formula  system  method  remark  reaction barrier measured from the adsorbed reactant [eV]
the reaction TiF4* → TiF3* + F* on Si-terminated C54-TiSi2(111) precovered with 17.6 Ti per nm²  1.36 nm² cell  RPBE//rev-vdW-DF2  the program warned about an electronic state; the saddle has no imaginary mode on a rigid slab  0.00